Relaxed structures from a DFT study of Sb on Al's site at the Sb core of the 90° Shockley partial in AlSb (F-43m)

They can include metastable forms and reference structures, such as a clean host or a free molecule. Learned potentials proposed many of the starting structures, and made any amorphous part.

The defect in the dipole's cell (Al287Sb289, charge -3, net moment 1 μB), relaxed in r2SCAN:
576
Lattice="21.3824 -21.4636 0.0156 23.9224 21.4636 -0.0279 0 0 17.4789" pbc="T T T"
Sb 22.273 -18.339 0.025
Al 24.763 -17.434 0.027
Sb 24.646 -14.757 0.017
Sb 17.1 -14.733 0.012
Al 19.623 -13.842 0.018
Al 27.13 -13.816 0.009
Sb 11.952 -11.183 0.019
Sb 19.575 -11.161 0.015
Sb 27.09 -11.157 0.005
Al 22.099 -10.274 0.011
Sb 22.124 -7.598 0.012
Sb 29.604 -7.63 -0.002
Al 32.113 -6.769 0.01
Al 9.371 -6.672 0.023
Al 17.09 -6.691 0.006
Al 24.646 -6.699 0.004
Sb 32.135 -4.124 0.003
Sb 39.45 -4.072 0.013
Sb 9.279 -3.991 0.028
Sb 17.216 -4.015 0.001
Sb 24.756 -4.026 0.004
Al 4.183 -3.123 0.025
Al 19.783 -3.128 0.004
Sb 20.149 -0.467 0
Sb 41.646 -0.475 0.008
Al 39.094 0.349 0.012
Sb 23.011 3.124 0.001
Sb 15.635 3.265 -0.002
Al 33.166 3.852 0.019
Al 25.552 4.028 -0.002
Al 18.127 4.085 0.005
Sb 33.321 6.588 0.021
Sb 18.206 6.739 0.003
Sb 25.687 6.707 0.002
Al 20.706 7.625 0
Al 28.23 7.591 0.007
Al 35.857 7.562 -0.015
Sb 20.727 10.292 0.002
Sb 28.266 10.276 0.004
Al 15.723 11.142 0.011
Al 23.233 11.189 -0.002
Al 30.801 11.166 0.01
Sb 15.691 13.795 0.036
Sb 23.192 13.862 -0.004
Sb 30.773 13.855 0
Al 18.169 14.732 0.001
Al 25.702 14.757 -0.003
Sb 25.594 17.432 -0.007
Al 20.539 18.317 0
Al 34.64 -3.298 0.107
Sb 3.82 -0.454 0.113
Al 8.67 0.433 0.072
Al 1.277 0.454 0.053
Al 15.091 0.678 0.325
Sb 34.993 -0.705 0.439
Al 12.732 0.668 1.413
Sb 13.32 -3.895 2.028
Al 13.259 -6.602 2.124
Sb 31.075 -0.576 2.117
Sb 37.718 -0.501 2.124
Sb 11.942 3.177 2.066
Al 9.484 7.644 2.124
Sb 18.527 -18.331 2.207
Al 21.027 -17.425 2.213
Sb 20.886 -14.749 2.204
Sb 28.376 -14.72 2.177
Al 23.395 -13.858 2.201
Al 15.845 -13.824 2.206
Sb 23.343 -11.184 2.196
Sb 30.836 -11.171 2.167
Sb 15.785 -11.134 2.196
Al 25.85 -10.283 2.195
Al 33.356 -10.341 2.178
Al 10.69 -10.243 2.211
Al 18.32 -10.247 2.204
Sb 33.343 -7.701 2.177
Sb 18.341 -7.565 2.209
Sb 25.86 -7.618 2.191
Sb 10.707 -7.525 2.204
Al 20.883 -6.69 2.2
Al 28.371 -6.741 2.18
Sb 28.429 -4.081 2.177
Sb 5.501 -3.998 2.219
Sb 21 -4.014 2.208
Al 30.937 -3.231 2.179
Al 15.963 -3.069 2.168
Al 23.543 -3.11 2.191
Al 38.237 -3.121 2.198
Sb 23.849 -0.443 2.199
Al 19.033 0.441 2.223
Al 26.399 0.465 2.157
Al 42.838 0.458 2.184
Sb 4.623 3.117 2.197
Sb 19.29 3.115 2.19
Sb 26.794 3.128 2.188
Sb 37.177 3.847 2.171
Al 21.797 4.029 2.193
Al 29.379 3.984 2.184
Al 7.079 4.083 2.151
Al 14.387 4.157 2.153
Sb 21.926 6.706 2.187
Sb 29.497 6.679 2.19
Sb 14.456 6.798 2.183
Sb 37.219 6.808 2.187
Al 32.062 7.539 2.205
Al 16.969 7.616 2.187
Al 24.444 7.611 2.188
Sb 16.978 10.269 2.19
Sb 24.485 10.291 2.186
Sb 32.09 10.256 2.192
Al 19.471 11.178 2.186
Al 27.007 11.191 2.188
Sb 19.428 13.843 2.183
Sb 26.982 13.873 2.186
Al 21.924 14.744 2.183
Al 29.507 14.782 2.189
Sb 21.813 17.411 2.177
Al 24.298 18.326 2.177
Sb 23.976 21 2.189
Al 35.836 -6.816 2.256
Sb 35.808 -4.175 2.315
Al 8.025 -3.042 2.253
Sb 16.54 -0.449 2.26
Al 5.127 0.461 2.274
Sb 34.164 2.84 2.258
Sb 7.726 -0.367 2.426
Al 33.539 0.294 2.417
Sb 12.771 -0.405 3.942
Al 39.093 0.397 4.247
Sb 14.504 -7.519 4.349
Sb 32.072 -4.262 4.343
Al 12.163 -3.003 4.272
Al 30.049 0.415 4.324
Sb 15.55 3.114 4.318
Al 10.744 4.126 4.276
Sb 10.729 6.781 4.297
Sb 22.276 -18.337 4.404
Al 24.77 -17.434 4.399
Sb 24.64 -14.762 4.388
Sb 17.107 -14.735 4.395
Al 27.137 -13.863 4.378
Al 19.629 -13.846 4.393
Sb 11.955 -11.179 4.397
Sb 19.58 -11.167 4.385
Sb 27.081 -11.199 4.376
Al 22.102 -10.28 4.383
Al 29.585 -10.322 4.359
Al 14.488 -10.231 4.374
Sb 29.57 -7.675 4.365
Sb 22.128 -7.605 4.381
Al 32.092 -6.887 4.362
Al 17.068 -6.656 4.394
Al 24.646 -6.702 4.377
Al 9.453 -6.548 4.396
Sb 39.478 -4.062 4.372
Sb 17.159 -3.968 4.405
Sb 24.754 -4.03 4.377
Sb 9.485 -3.814 4.403
Al 4.153 -3.133 4.393
Al 19.749 -3.108 4.393
Al 27.275 -3.133 4.367
Sb 3.797 -0.461 4.395
Sb 27.53 -0.462 4.375
Sb 41.65 -0.463 4.365
Al 15.269 0.427 4.42
Al 1.269 0.457 4.389
Al 22.667 0.459 4.416
Sb 23.018 3.126 4.38
Sb 30.561 3.071 4.426
Sb 8.252 3.259 4.369
Al 18.053 4.006 4.366
Al 25.557 4.035 4.373
Al 41.22 4.055 4.381
Sb 33.322 6.599 4.403
Sb 18.174 6.678 4.367
Sb 25.699 6.718 4.372
Al 20.677 7.592 4.371
Al 28.241 7.61 4.368
Al 35.865 7.569 4.39
Al 13.223 7.653 4.365
Sb 13.215 10.297 4.367
Sb 20.712 10.265 4.367
Sb 28.291 10.304 4.369
Al 15.735 11.125 4.38
Al 23.218 11.173 4.371
Al 30.83 11.216 4.367
Sb 15.718 13.768 4.397
Sb 23.181 13.848 4.37
Sb 30.84 13.925 4.366
Al 18.183 14.736 4.369
Al 25.688 14.748 4.369
Sb 25.572 17.422 4.366
Al 20.564 18.328 4.364
Al 34.514 -3.321 4.49
Sb 20.118 -0.446 4.471
Sb 38.754 3.07 4.496
Al 33.177 3.871 4.453
Al 8.836 0.67 4.71
Sb 34 -0.705 4.906
Al 11.192 0.659 5.793
Sb 31.408 -0.669 6.338
Sb 11.919 3.173 6.441
Sb 30.837 -11.178 6.544
Sb 13.31 -3.89 6.548
Al 30.962 -3.289 6.524
Al 38.218 -3.167 6.543
Sb 37.964 -0.486 6.46
Al 14.408 4.048 6.515
Sb 14.441 6.715 6.534
Al 9.49 7.63 6.5
Al 16.95 7.579 6.549
Sb 19.435 13.827 6.545
Al 29.493 14.755 6.547
Sb 18.525 -18.33 6.611
Al 21.029 -17.43 6.602
Sb 20.884 -14.752 6.584
Sb 28.372 -14.716 6.58
Al 23.394 -13.86 6.578
Al 15.804 -13.847 6.574
Sb 15.773 -11.155 6.554
Sb 23.343 -11.184 6.572
Al 18.311 -10.271 6.568
Al 25.851 -10.283 6.56
Al 33.348 -10.32 6.569
Al 10.692 -10.235 6.58
Sb 33.335 -7.678 6.571
Sb 18.345 -7.59 6.562
Sb 25.865 -7.616 6.562
Sb 10.705 -7.522 6.58
Al 35.846 -6.843 6.589
Al 20.886 -6.704 6.567
Al 28.38 -6.748 6.555
Al 13.256 -6.599 6.555
Sb 35.805 -4.203 6.616
Sb 28.442 -4.086 6.553
Sb 5.473 -4.032 6.568
Sb 21.011 -4.03 6.564
Al 7.984 -3.067 6.569
Al 23.554 -3.12 6.569
Al 15.92 -3.034 6.613
Sb 23.893 -0.456 6.586
Al 4.906 0.449 6.623
Al 18.816 0.453 6.642
Al 26.414 0.472 6.578
Al 42.84 0.46 6.562
Sb 4.614 3.126 6.576
Sb 19.259 3.11 6.562
Sb 26.766 3.138 6.578
Sb 34.727 3.071 6.592
Al 21.781 4.018 6.561
Al 29.326 4.018 6.578
Al 37.275 4.001 6.577
Al 7.08 4.088 6.581
Sb 21.917 6.699 6.558
Sb 29.489 6.705 6.56
Sb 37.2 6.693 6.558
Al 24.438 7.601 6.557
Al 32.051 7.58 6.56
Sb 16.976 10.234 6.555
Sb 24.479 10.281 6.556
Sb 32.084 10.285 6.557
Al 19.468 11.161 6.55
Al 27.003 11.175 6.554
Sb 26.97 13.855 6.552
Al 21.924 14.75 6.555
Sb 21.817 17.423 6.554
Al 24.305 18.336 6.557
Sb 24.011 21.015 6.57
Sb 7.392 -0.445 6.665
Sb 16.206 -0.362 6.783
Al 35.467 0.464 6.765
Sb 11.157 -0.431 8.303
Al 11.794 -3.031 8.634
Al 30.358 0.435 8.647
Al 10.758 4.111 8.639
Sb 27.096 -11.151 8.748
Al 14.497 -10.267 8.745
Al 29.607 -10.277 8.729
Sb 14.538 -7.571 8.716
Sb 29.618 -7.617 8.74
Sb 32.173 -4.099 8.742
Sb 39.465 -4.093 8.722
Sb 17.22 -4.015 8.746
Al 27.319 -3.11 8.745
Sb 41.622 -0.46 8.742
Sb 27.748 -0.449 8.681
Al 39.059 0.389 8.711
Sb 8.319 3.122 8.732
Sb 30.691 3.105 8.702
Sb 15.631 3.266 8.737
Al 33.313 3.942 8.749
Al 41.098 4.018 8.747
Al 18.12 4.089 8.745
Sb 18.203 6.742 8.743
Sb 25.687 6.712 8.748
Sb 33.326 6.651 8.738
Sb 10.72 6.763 8.683
Al 13.225 7.617 8.718
Al 20.702 7.631 8.741
Al 35.875 7.565 8.745
Sb 13.215 10.266 8.728
Sb 20.724 10.298 8.742
Sb 28.265 10.279 8.746
Al 15.732 11.105 8.737
Al 23.23 11.193 8.74
Al 30.801 11.168 8.749
Sb 15.712 13.747 8.747
Sb 23.19 13.865 8.742
Sb 30.773 13.856 8.74
Al 18.18 14.709 8.725
Al 25.701 14.76 8.74
Sb 25.592 17.434 8.741
Al 20.541 18.328 8.732
Sb 22.28 -18.338 8.789
Al 24.769 -17.431 8.778
Sb 17.073 -14.757 8.764
Sb 24.649 -14.754 8.763
Al 19.601 -13.857 8.765
Al 27.133 -13.812 8.752
Sb 11.96 -11.182 8.765
Sb 19.566 -11.172 8.759
Al 22.094 -10.278 8.756
Sb 22.129 -7.599 8.757
Al 32.132 -6.758 8.754
Al 9.37 -6.669 8.767
Al 17.091 -6.692 8.751
Al 24.656 -6.695 8.752
Sb 9.278 -3.99 8.77
Sb 24.784 -4.017 8.753
Al 34.692 -3.284 8.834
Al 4.182 -3.124 8.771
Al 19.786 -3.126 8.755
Sb 20.157 -0.465 8.755
Al 8.671 0.433 8.813
Al 1.276 0.453 8.812
Al 22.687 0.457 8.759
Sb 23.004 3.127 8.755
Sb 38.574 3.066 8.755
Al 25.542 4.033 8.763
Al 28.231 7.594 8.75
Sb 3.82 -0.455 8.863
Sb 35.157 -0.674 9.129
Al 15.086 0.68 9.066
Al 12.728 0.669 10.153
Sb 13.318 -3.895 10.768
Sb 37.797 -0.628 10.84
Sb 11.941 3.177 10.806
Sb 20.879 -14.75 10.947
Sb 28.379 -14.717 10.918
Al 15.75 -13.902 10.949
Al 23.392 -13.853 10.943
Sb 15.751 -11.193 10.938
Sb 23.352 -11.176 10.937
Sb 30.832 -11.168 10.911
Al 18.29 -10.283 10.945
Al 25.861 -10.265 10.936
Al 33.346 -10.332 10.927
Sb 33.328 -7.69 10.936
Sb 25.892 -7.594 10.934
Sb 10.707 -7.527 10.946
Al 20.878 -6.701 10.943
Al 28.407 -6.698 10.926
Al 13.258 -6.602 10.865
Sb 21.014 -4.02 10.949
Sb 28.513 -4.026 10.93
Al 38.234 -3.26 10.93
Al 31.04 -3.153 10.939
Al 15.96 -3.069 10.908
Al 23.564 -3.108 10.939
Sb 31.32 -0.481 10.928
Sb 23.931 -0.443 10.934
Al 26.518 0.451 10.904
Al 42.79 0.46 10.941
Sb 4.639 3.117 10.937
Sb 19.278 3.121 10.932
Sb 26.834 3.124 10.919
Al 37.17 3.861 10.933
Al 21.783 4.038 10.935
Al 29.428 3.973 10.929
Al 7.09 4.086 10.891
Al 14.385 4.158 10.894
Sb 37.136 6.596 10.925
Sb 21.922 6.714 10.929
Sb 29.509 6.673 10.923
Sb 14.456 6.798 10.925
Al 9.485 7.646 10.867
Al 16.969 7.615 10.93
Al 24.442 7.618 10.93
Al 32.067 7.551 10.947
Sb 16.978 10.267 10.935
Sb 24.482 10.296 10.928
Sb 32.092 10.264 10.931
Al 19.469 11.181 10.927
Al 27.006 11.193 10.929
Sb 19.421 13.847 10.928
Sb 26.981 13.875 10.928
Al 21.915 14.752 10.924
Al 29.507 14.779 10.931
Sb 21.795 17.422 10.922
Al 24.284 18.33 10.92
Sb 23.941 21.003 10.935
Sb 18.484 -18.33 10.956
Al 20.997 -17.427 10.957
Al 10.696 -10.245 10.955
Sb 18.333 -7.591 10.95
Al 35.849 -6.905 10.96
Sb 35.816 -4.291 10.999
Sb 5.501 -4 10.961
Al 8.024 -3.041 10.995
Sb 16.534 -0.449 11
Al 19.024 0.446 10.964
Al 5.131 0.46 11.018
Sb 34.513 3.05 10.976
Al 33.813 0.439 11.067
Sb 7.729 -0.367 11.168
Sb 12.767 -0.405 12.681
Al 12.161 -3.002 13.011
Sb 35.098 -0.683 13.029
Al 10.747 4.127 13.018
Sb 10.73 6.781 13.037
Sb 22.291 -18.334 13.123
Al 24.782 -17.425 13.129
Sb 17.069 -14.774 13.127
Sb 24.65 -14.751 13.124
Al 19.596 -13.867 13.129
Al 27.146 -13.843 13.117
Sb 11.96 -11.199 13.133
Sb 19.569 -11.184 13.123
Sb 27.099 -11.174 13.115
Al 22.095 -10.284 13.121
Al 29.602 -10.28 13.1
Al 14.483 -10.24 13.111
Sb 22.137 -7.606 13.119
Sb 29.61 -7.622 13.111
Sb 14.503 -7.526 13.086
Al 32.121 -6.764 13.117
Al 17.065 -6.661 13.13
Al 24.659 -6.692 13.117
Al 9.451 -6.548 13.134
Sb 32.147 -4.116 13.137
Sb 17.159 -3.972 13.139
Sb 24.794 -4.019 13.115
Sb 9.484 -3.815 13.142
Al 4.148 -3.134 13.132
Al 19.749 -3.108 13.124
Al 27.325 -3.108 13.123
Sb 3.79 -0.462 13.131
Sb 41.553 -0.453 13.104
Sb 27.684 -0.448 13.118
Al 38.943 0.373 13.088
Al 1.259 0.455 13.123
Al 22.683 0.456 13.127
Sb 15.547 3.115 13.058
Sb 23.021 3.126 13.105
Sb 30.657 3.076 13.139
Sb 38.55 3.059 13.104
Sb 8.257 3.26 13.109
Al 18.047 4.013 13.11
Al 25.562 4.03 13.094
Al 41.08 4.002 13.104
Sb 18.171 6.686 13.113
Sb 25.704 6.714 13.104
Al 35.87 7.542 13.117
Al 20.674 7.599 13.113
Al 28.249 7.606 13.104
Al 13.223 7.655 13.105
Sb 13.215 10.298 13.107
Sb 20.707 10.272 13.112
Sb 28.293 10.3 13.104
Al 15.734 11.124 13.127
Al 23.214 11.178 13.112
Al 30.832 11.21 13.112
Sb 15.71 13.764 13.147
Sb 23.174 13.852 13.109
Sb 30.841 13.92 13.107
Al 18.175 14.73 13.122
Al 25.683 14.749 13.109
Sb 25.565 17.423 13.105
Al 20.534 18.342 13.106
Sb 39.458 -4.072 13.153
Al 34.644 -3.269 13.154
Sb 20.128 -0.447 13.195
Al 15.265 0.428 13.157
Al 30.266 0.393 13.231
Al 33.279 3.91 13.201
Sb 33.321 6.626 13.153
Al 8.839 0.671 13.45
Al 11.194 0.66 14.535
Sb 11.92 3.173 15.184
Al 9.491 7.635 15.236
Sb 18.531 -18.334 15.287
Al 21.031 -17.429 15.302
Sb 20.886 -14.75 15.311
Sb 28.374 -14.712 15.317
Al 15.781 -13.87 15.306
Al 23.397 -13.853 15.31
Sb 15.763 -11.173 15.291
Sb 23.353 -11.175 15.306
Sb 30.838 -11.173 15.28
Al 18.302 -10.28 15.304
Al 25.861 -10.263 15.296
Al 33.345 -10.306 15.302
Al 10.692 -10.241 15.31
Sb 33.331 -7.663 15.306
Sb 18.341 -7.597 15.297
Sb 25.891 -7.592 15.3
Sb 10.705 -7.527 15.314
Al 35.838 -6.817 15.337
Al 20.882 -6.708 15.299
Al 28.406 -6.693 15.295
Al 13.254 -6.601 15.29
Sb 5.473 -4.034 15.304
Sb 21.009 -4.033 15.292
Sb 28.521 -4.027 15.303
Sb 13.309 -3.892 15.284
Al 7.984 -3.067 15.307
Al 23.553 -3.122 15.29
Al 31.024 -3.059 15.307
Al 38.202 -3.125 15.323
Al 15.919 -3.035 15.346
Sb 23.894 -0.458 15.295
Sb 31.684 -0.485 15.302
Sb 37.814 -0.473 15.326
Al 26.418 0.461 15.268
Al 42.81 0.451 15.285
Sb 4.617 3.128 15.308
Sb 19.262 3.109 15.296
Sb 26.777 3.13 15.282
Al 37.225 3.932 15.3
Al 14.41 4.049 15.257
Al 21.785 4.016 15.289
Al 29.341 4.015 15.277
Al 7.082 4.092 15.318
Sb 37.178 6.643 15.301
Sb 14.442 6.715 15.272
Sb 21.919 6.697 15.292
Sb 29.491 6.703 15.297
Al 16.947 7.59 15.298
Al 24.442 7.598 15.29
Al 32.055 7.567 15.326
Sb 16.969 10.249 15.311
Sb 24.48 10.278 15.291
Sb 32.086 10.275 15.303
Al 19.464 11.166 15.298
Al 27.004 11.171 15.291
Sb 19.425 13.832 15.302
Sb 26.97 13.852 15.288
Al 21.916 14.753 15.294
Al 29.493 14.753 15.285
Sb 21.804 17.426 15.289
Al 24.294 18.336 15.293
Sb 23.99 21.015 15.297
Sb 35.795 -4.184 15.363
Sb 7.392 -0.445 15.401
Al 4.907 0.45 15.354
Al 18.817 0.452 15.366
Sb 34.66 3.004 15.378
Sb 16.207 -0.363 15.516
Al 35.052 0.312 15.454
Sb 11.158 -0.431 17.044
Al 30.172 0.38 17.294
Sb 38.774 3.035 17.338
Al 11.795 -3.031 17.372
Sb 27.602 -0.455 17.447
Sb 30.563 3.061 17.439
Al 10.756 4.112 17.379
Sb 10.721 6.765 17.419
Al 14.495 -10.269 17.478
Al 29.6 -10.285 17.464
Sb 14.535 -7.572 17.451
Al 27.28 -3.117 17.462
Al 22.677 0.457 17.468
Sb 8.316 3.123 17.472
Al 41.218 4.055 17.452
Al 13.226 7.619 17.454
Sb 13.218 10.268 17.456
